First-principles data

BaCu4O6Pb (C2/m, no. 12); HSE06 (remark: doubtful: the cell and its end members may not have kept one structure); ΔE_mix vs. Cmmm BaCu2O3 and Cmmm PbCu2O3 0.235 meV/atom